Crystal & Space group & System & Theory & Remark & Result \\
\hline
Ni5Si & Pmmn & neutral B interstitial, 24-atom cell, Ni-rich & PBEsol & - & formation energy 0.42 eV \\
Ta3Rh & #223 & neutral Ta on the Rh site (TaRh), Rh-rich environment, 32 atoms per supercell & MACE-MPA-0 (machine-learned potential) & - & formation energy 1.95 eV \\
In2GaAl3P6 & #6 & neutral P-site vacancy (VP) (next to 3 Al and 1 Ga), vs. pure elements, 24 atoms/cell & r2SCAN & - & formation energy 4.37 eV \\
BaPbCr2O8 & #82 & - & PET-MAD-S 1.6 (machine-learned potential) & - & highest zone-centre vibration of the computed cell 885.6 cm⁻¹; energy of mixing from BaCrO4 and PbCrO4 in the I41/a structure 6.903 meV/atom \\
NbRuRhAl & #99 & (110)-oriented surface, 8.5 Å thick film & rVV10 & doubtful: it includes the strain energy of another functional's geometry & surface energy 2.19 J/m2 \\
Ag5Pb2O6 & P-31m & Fe substituting for Ag (3-fold site), 1 in 10 & PBEsol & - & density of states within about 0.4 eV of the Fermi level 0.153 states/eV per atom; spin polarisation near the Fermi level -22.00 %; net spin moment of the cell 4.04 μB; largest spin moment on one atom 3.134 μB \\
Hf3AuN & #221 & - & HSE06 & - & bulk modulus 185 GPa \\
Cs2TeCl4Br2 & #139 & neutral Cs-site vacancy (VCs), vs. pure elements, 36 atoms/cell & r2SCAN & - & formation energy 5.21 eV \\